First-principles data

MoO2(C2H5)Cl* → MoO2(C2H4)Cl* + H* on Mo(110) was studied in optB88-vdW//rev-vdW-DF2 (remark: this method puts whole depositions too far uphill), where its reaction energy at infinite separation of the adsorbed species equals -0.60 eV.
Within rev-vdW-DF2, the reaction Ru(dmbd)* + O* → Ru* + CH3C(CH2)C(CH3)CH2O* on Ru(10-15) (dmbd: 2,3-dimethylbutadiene) (remark: this method puts whole depositions too far uphill) is found to have a reaction energy at infinite separation of the adsorbed species of 1.08 eV.